Calculated properties

monoclinic InCu2Sb in P2_1/m, no. 11 | r2SCAN | average Cu-site bond length (8 nearest neighbors) 2.718 angstrom